GGA-PBEsol gives neutral Ag on the Pd site (Ag$_{\mathrm{Pd}}$) in ZrPdAg (P6$_3$/mmc, no. 194) (36-atom cell) a density of electronic states g(E) within roughly 0.4 eV on either side of the Fermi level of 0.692 states/eV per atom.
HSE gives neutral Cu on the Y site (Cu$_{\mathrm{Y}}$) in Y$_2$Pt$_3$CuGe$_4$ (P-4m2, no. 115) (30-atom cell) a density of electronic states g(E) within roughly 0.4 eV on either side of the Fermi level of 0.342 states/eV per atom.
r2SCAN+rVV10 predicts that Co at the Ni position (Co$_{\mathrm{Ni}}$) (site 2 of 3) in Y$_2$Ni$_4$ZnAs$_3$ (C222, no. 21) (1 in 12) has a density of electronic states g(E) within roughly 0.4 eV on either side of the Fermi level of 0.501 states/eV per atom, a DOS spin polarization near E$_F$ of -10.77 % and a max. atomic spin moment m$_s$ of 1.429 Bohr magnetons.
GGA-PBEsol gives Mg at the Al position (Mg$_{\mathrm{Al}}$) in RuAl$_2$ (Fddd, no. 70) (1 in 16) a substitution energy of 1.53 eV.
EV93 predicts that a neutral missing Al atom (v$_{\mathrm{Al}}$) (next to 6 Al and 6 Cu) in NiCu$_2$Al$_2$ (R3m, no. 160) (35-atom cell) has a density of electronic states g(E) within roughly 0.4 eV on either side of the Fermi level of 0.479 states/eV per atom.
PET-OMAD-S (machine-learned potential) gives SrCa$_7$N$_4$H$_4$ (R3m, no. 160) an enthalpy of formation of -0.86 eV per atom.
LDA predicts that a (100) film of KMnF3 (about 9 Å thick) (remark: not the ground state) has a calculated band gap of 1.13 eV.
GGA-PBEsol predicts that TiHf$_2$NbC$_4$ (R3m, no. 160) has a volume of 11.3 Å^3/atom.
HSE predicts that the ScHfCo$_2$(110) surface (P4/mmm, no. 123) (8.8 Å film) has a density of electronic states g(E) within roughly 0.2 eV on either side of the Fermi level of 0.360 states/eV per atom, a DOS spin polarization near E$_F$ of 22.76 % and a max. atomic spin moment m$_s$ of 1.656 Bohr magnetons.
LDA predicts that NaSr2Ta3O9 (P-3m1) has a density of electronic states g(E) within roughly 0.4 eV on either side of the Fermi level of 0.189 states/eV per atom.
HSE predicts that Ca at the Mg position (Ca$_{\mathrm{Mg}}$) in MgRh$_2$Pt (P4/mmm, no. 123) (1 in 8) has a density of electronic states g(E) within roughly 0.4 eV on either side of the Fermi level of 0.485 states/eV per atom.
r²SCAN predicts that a neutral Sb vacancy (site 1 of 2) in In3NPSb (Cm) (36-atom cell, from the pure elements) has a formation energy of 0.65 eV.